LiHf3Se6 (space group P-31m, No. 162) / r²SCAN+rVV10 / magnetic moment 0.00 Bohr magnetons per atom
Ca2CdSb2 (space group Pnma, No. 62) / HSE06+D3 / magnetic moment 0.00 Bohr magnetons per atom
RuSn2 (space group I4/mcm) / r²SCAN+rVV10 / magnetic moment 0.00 Bohr magnetons per atom
SrGaSn (space group P63/mmc, No. 194) / r2SCAN meta-GGA / magnetic moment 0.00 Bohr magnetons per atom
Pb2MgUO6 (space group P21/c, No. 14) / r2SCAN meta-GGA / magnetic moment 0.00 Bohr magnetons per atom
Mg2AuGa3 (space group P3m1, No. 156) / r2SCAN meta-GGA / magnetic moment 0.00 Bohr magnetons per atom
Ca2MnTaO6 (space group P21/m) / r2SCAN meta-GGA / magnetic moment 0.00 Bohr magnetons per atom
YbPb (space group P4/mmm, No. 123) / r2SCAN meta-GGA / magnetic moment 0.00 Bohr magnetons per atom
Mg3Ir (space group P63/mmc, No. 194) / r2SCAN meta-GGA / magnetic moment 0.00 Bohr magnetons per atom
LiCaP (space group Pnma, No. 62) / HSE06 hybrid DFT / magnetic moment 0.00 Bohr magnetons per atom
NaYSe2 (space group R-3m, No. 166) / r2SCAN meta-GGA / magnetic moment 0.00 Bohr magnetons per atom
Al6C3N2 (space group R-3m, No. 166) / HSE06 hybrid DFT / magnetic moment 0.00 Bohr magnetons per atom
Na2H4TeO6 (space group C2/c, No. 15) / r²SCAN+rVV10 / magnetic moment 0.00 Bohr magnetons per atom
NbIrSi (space group Pnma, No. 62) / r2SCAN meta-GGA / magnetic moment 0.00 Bohr magnetons per atom
Li2HfAs2 (space group P-3m1, No. 164) / r²SCAN+rVV10 / magnetic moment 0.00 Bohr magnetons per atom
Sr2CeO4 (space group Pbam) / r2SCAN meta-GGA / magnetic moment 0.00 Bohr magnetons per atom
In4BiP3 (space group Amm2, No. 38) / r²SCAN+rVV10 / magnetic moment 0.00 Bohr magnetons per atom
Cd2SeS (space group R3m) / HSE06+D3 / magnetic moment 0.00 Bohr magnetons per atom
In2Ti2O7 (space group C2/m) / r2SCAN meta-GGA / magnetic moment 0.00 Bohr magnetons per atom
Ni7Pt (space group Fm-3m, No. 225) / r2SCAN meta-GGA / magnetic moment 0.70 Bohr magnetons per atom
CsHgTl (space group C2/m, No. 12) / r2SCAN meta-GGA / magnetic moment 0.00 Bohr magnetons per atom
GdCrB4 (space group Pbam, No. 55) / r2SCAN meta-GGA (remark: the magnetic order is undecided) / magnetic moment 0.00 Bohr magnetons per atom
CdNb2O6 (space group Pbcn, No. 60) / r2SCAN meta-GGA / magnetic moment 0.00 Bohr magnetons per atom
YbNi4P2 (space group P42/mnm, No. 136) / r2SCAN meta-GGA / magnetic moment 0.00 Bohr magnetons per atom